compound; symmetry; system; theory; remark; result
Cs2RbCrF6; Fm-3m; -; r2SCAN meta-GGA; -; "G_VRH 17.07 GPa; E_VRH 44.72 GPa; c11 81.78 GPa; c12 17.79 GPa; c44 10.90 GPa; largest single-site spin moment (m_max) 2.552 Bohr magnetons"
InTlF6; R-3, rhombohedral; -; GGA-PBEsol; -; "G_VRH 16.08 GPa; E_VRH 36.76 GPa; c11 31.94 GPa; c12 -3.30 GPa; c13 19.40 GPa"
ordered MgS0.25Se0.75; Pmm2, orthorhombic; -; MACE-MPA-0 (machine-learned potential); -; "G_VRH 18.30 GPa; E_VRH 48.95 GPa; VRH Poisson's ratio 0.338; polycrystalline longitudinal elastic wave velocity vl 5.070 km s⁻¹; polycrystalline shear wave velocity 2.511 km s⁻¹; Debye temperature ΘD from the average sound velocity 282.6 K"
Cd7STe6; I-4m2; -; Stillinger-Weber (force field); -; "G_VRH 21.64 GPa; E_VRH 55.92 GPa; c11 75.35 GPa; c12 25.25 GPa; c13 33.65 GPa; c33 67.90 GPa"
Cd2Pd5Cu; I4/mmm, tetragonal; -; SevenNet-l3i5 (machine-learned potential); -; "G_VRH 37.57 GPa; E_VRH 103.0 GPa; c11 178.5 GPa; c12 90.73 GPa; c13 127.7 GPa; c33 153.6 GPa"
Mn2HfTeO8; Cmmm; -; GGA-PBEsol; -; "G_VRH 93.03 GPa; E_VRH 242.6 GPa; largest single-site spin moment (m_max) 2.850 Bohr magnetons; VRH Poisson's ratio 0.304; polycrystalline longitudinal elastic wave velocity vl 6.967 km s⁻¹; polycrystalline shear wave velocity 3.697 km s⁻¹"
Mn3MoSe4; P-43m, cubic; -; MACE-MPA-0 (machine-learned potential); -; "G_VRH 6.90 GPa; E_VRH 18.40 GPa; c11 32.89 GPa; c12 11.30 GPa; c44 5.07 GPa; VRH Poisson's ratio 0.334"
Ir6CrV; P4/mmm, tetragonal; -; GGA-PBEsol; -; "G_VRH 238.3 GPa; E_VRH 582.8 GPa; c11 702.0 GPa; c12 120.0 GPa; c13 230.9 GPa; c33 585.2 GPa"
Pb2CN2Cl2; C2/m, monoclinic; -; MACE-MPA-0 (machine-learned potential); doubtful: it relaxed to a cell whose proportions differ from the given one's by over 8%; "G_VRH 8.06 GPa; E_VRH 21.86 GPa; VRH Poisson's ratio 0.355; polycrystalline longitudinal elastic wave velocity vl 2.558 km s⁻¹; polycrystalline shear wave velocity 1.212 km s⁻¹; Debye temperature ΘD from the average sound velocity 143.4 K"
ordered Cs0.5K2.5Sb; P3m1, trigonal; -; PET-OMAD-S (machine-learned potential); -; "G_VRH 6.66 GPa; E_VRH 16.80 GPa; c11 22.14 GPa; c12 9.64 GPa; c13 4.29 GPa; c33 24.82 GPa"
Hg4CdSeTe4; Imm2, orthorhombic; -; r2SCAN meta-GGA; -; "G_VRH 13.92 GPa; E_VRH 37.57 GPa; VRH Poisson's ratio 0.350; polycrystalline longitudinal elastic wave velocity vl 2.871 km s⁻¹; polycrystalline shear wave velocity 1.379 km s⁻¹; Debye temperature ΘD from the average sound velocity 142.3 K"
Mn2Ni5Sb; I4/mmm, tetragonal; -; MACE-MPA-0 (machine-learned potential); -; "G_VRH 61.41 GPa; E_VRH 160.1 GPa; VRH Poisson's ratio 0.304; polycrystalline longitudinal elastic wave velocity vl 4.992 km s⁻¹; polycrystalline shear wave velocity 2.650 km s⁻¹; Debye temperature ΘD from the average sound velocity 380.3 K"
Cd4MgS4Te; Imm2; -; r2SCAN meta-GGA; -; "G_VRH 16.50 GPa; E_VRH 45.04 GPa; VRH Poisson's ratio 0.365; polycrystalline longitudinal elastic wave velocity vl 4.127 km s⁻¹; polycrystalline shear wave velocity 1.902 km s⁻¹"
Au5SbS4; P-1; -; PET-MAD-S 1.6 (machine-learned potential); -; "G_VRH 14.34 GPa; E_VRH 38.29 GPa; VRH Poisson's ratio 0.336; polycrystalline longitudinal elastic wave velocity vl 2.511 km s⁻¹; polycrystalline shear wave velocity 1.249 km s⁻¹; Debye temperature ΘD from the average sound velocity 148.2 K"
Mn2CoPb; F-43m; on the lattice of Mn2CoGe; PET-OMat-S (machine-learned potential); -; "G_VRH 102.5 GPa; E_VRH 284.6 GPa; c11 486.9 GPa; c12 392.4 GPa; c44 171.1 GPa; VRH Poisson's ratio 0.388"
Cu5Pd4; Immm, orthorhombic; -; EAM (force field); -; "G_VRH 36.66 GPa; E_VRH 101.4 GPa; VRH Poisson's ratio 0.383; polycrystalline longitudinal elastic wave velocity vl 4.339 km s⁻¹; polycrystalline shear wave velocity 1.888 km s⁻¹; Debye temperature ΘD from the average sound velocity 267.7 K"